- La2Pd4GaSb3 (space group P-4m2): r2SCAN DOS at the Fermi level 0.42 per eV per atom
- Cs2TlAgBr4 (space group Cmcm): r2SCAN+rVV10 average Bader volume of Cs 39.2 Å3, average Bader volume of Tl 32.1 Å3, average Bader volume of Ag 21.4 Å3, average Bader volume of Br 39.9 Å3
- CaRhPdGe2 (space group I-4m2): r2SCAN imaginary part of the interband dielectric function at 3 eV 9.5, imaginary part of the interband dielectric function at 5 eV 5.6
- YPt7Sb2 (space group I4/mmm): r2SCAN DOS at the Fermi level 0.27 per eV per atom
- ZrSnO3 (space group R-3): r2SCAN+rVV10 dE_g/dP -142 meV/GPa, calculated dE_g/d ln V 3.30 eV, calculated volume deformation potential of the minimum direct band gap 3.38 eV, bulk modulus −V(∂P/∂V) 23.2 GPa
- Cs2Li2HfTe4 (space group C222): r2SCAN+rVV10 energy above the hull (EAH) 0.0 meV atom⁻¹, cohesive energy 3.61 eV atom⁻¹, calculated density 4.82 g cm⁻³, ΔHf (incl. SOC) -1.221 eV atom⁻¹
- ZrZn2Al5 (space group I4/mmm): r2SCAN E_f -0.17 eV atom⁻¹
- La4NiSn2 (space group P21/m): r2SCAN Vzz(Ni) 15.4 ×10²¹ V/m², Ni quadrupolar asymmetry parameter ηQ 0.12, magnitude of CQ(Ni) 60.2 MHz, Ni NQR frequency ν_NQR (highest line) 30.2 MHz
- CaYAg2 (space group P4/mmm): r2SCAN average Bader volume of Ca 14.5 Å3, average Bader volume of Y 17.8 Å3, average Bader volume of Ag 32.1 Å3
- Pt5Sn2 (space group P4/mmm), 119Sn Mössbauer effect: r2SCAN average isomer shift relative to CaSnO3 or SnO2 1.28 mm/s
- SrCo2Al9 (space group P6/mmm): r2SCAN ε′(633 nm) 6.6, imaginary part of the dielectric function at 633 nm 36
- WCr (space group Pm-3m): r2SCAN per-atom electron population of the occupied W(5d) states 4.8, barycentre of the filled part of the W 5d band referenced to the Fermi energy -3.08 eV, per-atom electron population of the occupied Cr(3d) states 5.2, barycentre of the filled part of the Cr 3d band referenced to the Fermi energy -2.28 eV
- ScHfPt2 (space group Cmcm): r2SCAN energy width ΔE of the hyperbolic window 0.00 eV, mean imaginary part of the interband dielectric function from 800 to 2500 nm 38
- MnRh5Zn4 (space group P4/mmm): r2SCAN calculated band gap 0.00 eV
- RbAgPaSe3 (space group Cmcm): r2SCAN+rVV10 average Bader volume of Rb 27.7 Å3, average Bader volume of Ag 20.8 Å3, average Bader volume of Pa 21.3 Å3, average Bader volume of Se 34.3 Å3
- NaPuW2O8 (space group I-4): r2SCAN conduction-band effective mass parallel to the ab plane 14 m_e
- Mg14AgAl (space group P4/mmm): r2SCAN plasma frequency 6.52 eV, Fermi velocity vF (rms) 9.60 ×10⁵ m/s, bulk resistivity × electron mean free path 11.6 ×10⁻¹⁶ Ω m², plasma frequency along the direction where it is lowest 6.36 eV, maximum plasma energy ħω_p 6.82 eV, product of resistivity and electron mean free path along the most favourable axis 10.8 ×10⁻¹⁶ Ω m²
- ScNiRh2 (space group P4/mmm): r2SCAN average Bader volume of Sc 9.2 Å3, average Bader volume of Ni 12.6 Å3, average Bader volume of Rh 17.2 Å3
- C15H13ClO5 (space group P-1): r2SCAN+rVV10 electron effective mass along an axis tilted 12 degrees from [10−1] 4.2 m_e, electron effective mass along an axis tilted 14 degrees from [110] 22 m_e
- elpasolite Cs2NaScBr6 (space group Fm-3m): HSE06 calculated lowest direct bandgap 4.54 eV, calculated energy gap including spin-orbit interaction 4.44 eV
- Cs2NaCrI6 (space group P-3m1): r2SCAN+U+rVV10 energy separation to the next valence band of the same spin 0.10 eV
- CrTi4Se8 (space group R-3m): r2SCAN E_f -1.21 eV atom⁻¹
- BiMgO(AsO4) (space group P-1): r2SCAN with spin–orbit coupling spin splitting of the valence band 0.00 meV, valence-band spin-splitting coefficient α 0.00 eV Å, conduction-band spin splitting Δc 0.00 meV, conduction-band spin-splitting coefficient α 0.00 eV Å
- Ta2MoMn (space group Pmma): r2SCAN C11 385 GPa, C12 149 GPa, C13 201 GPa, C22 438 GPa, C23 148 GPa, C33 373 GPa